Simulation summary

DyLuNi2Ga4 (space group Amm2) / MACE-MPA-0 (machine-learned potential) (remark: not the ground state) / lowest ω_opt(Γ) (< 0 if imaginary) 75.82 cm⁻¹
Cd3Mg2Se4Te (space group R3m) / PBEsol / bulk modulus B0 47 GPa
KScTe2 (space group P63/mmc) / PBEsol (remark: without LO-TO splitting) / highest-frequency Γ mode without LO–TO splitting 247 cm⁻¹
Y2CoPdC (space group No. 123), -1% equibiaxial strain in (001) / PBEsol+DMFT / maximum PM-phase persistent d-shell moment 0.210 Bohr magnetons / instantaneous d-shell moment (maximum over sites) 1.483 Bohr magnetons / ratio of the quasiparticle effective mass to the band mass 1.220